Calculated properties

According to LAK ΔSCF on r²SCAN geometries, an O atom (neighbours Ga at 1.83 Å (which has 4 O), Zn at 1.89 Å (3 O), Zn at 1.97 Å (4 O); 2.54 Å from the defect) at an O vacancy holding one H (charge -1; as H on metal; the missing O was bonded to 1 Ga and 2 Zn; nearest metals Ga at 1.8 Å, Zn at 2.0 Å, Zn at 2.7 Å, Ga at 3.0 Å and Ga at 3.3 Å) in a-InGaZnO4 cooled at a rate of 3 × 10¹² K/s (remark: not checked against measurements; a learned potential made the glass; metals trap two of the electrons, and in HSE06 such forms are almost never as stable as charge +1; includes a lasting rearrangement of the glass; without the cell's charged background, about 0.2 eV higher per unit of positive charge) has an O 1s core-level binding energy shift relative to the O average in the defect-free film of -0.42 eV.